DFT results

DFT (r2SCAN) run on rhombohedral perovskite LaCuO3 finished: G = 69 GPa, Young's modulus E = 184 GPa
DFT (r2SCAN) run on BaPt5Ge2 (Pnma) finished: density ρ = 13.90 g cm⁻³, E_compound − E_competing phases = 40 meV per atom, E_coh = 5.39 eV/atom, DOS at the Fermi level = 0.46 per eV per atom
DFT (r2SCAN) run on Ni6Zn2C (Fm-3m) finished: spectral width of the hyperbolic region = 0.00 eV, chroma C* = 8, CIE L* = 77, CIE a* = -1, colour coordinate b* = 8, smallest principal plasma frequency ħω_p = 2.23 eV
DFT (r2SCAN) run on Ca5V3O13 (P6_3/m) finished: mean atomic volume = 13.8 Å3/atom
DFT (r2SCAN) run on Zn2NI (Pnma), (100) surface (remark: perhaps lowered by a distortion) finished: surface formation energy = 0.64 J m-2
Meep, on r²SCAN with the gap of HSE06 run on potassium tellurate(IV) (P-3) finished: efficiency of one zone of a flat lens at a wavelength of 532 nm = 14 %
r²SCAN+rVV10 run on palladium(II) sulfate (C2/c) finished: G = 21 GPa, Young's modulus E = 52 GPa
hybrid DFT (HSE06) run on Cd3Te2S (P3m1) finished: magnetic moment = 0.00 μ_B/atom
DFT (r2SCAN) run on Sc4Ir2Pd (I4/mmm) finished: G = 48 GPa, Young's modulus E = 124 GPa
r²SCAN+rVV10 run on La5Fe2B6 (R-3m) finished: computed energy gap = 0.00 eV
DFT (LDA) run on cobalt dititanate (Cmcm), compare: mixture finished: DFT-LDA atomic volume = 10.79 Å3/atom, LDA formation energy = -2.724 eV/atom, LDA max. site moment = 2.18 μ_B
r²SCAN+rVV10 run on chalcopyrite BeSnAs2 finished: density ρ = 5.24 g cm⁻³, E_compound − E_competing phases = -77 meV per atom, E_coh = 3.62 eV/atom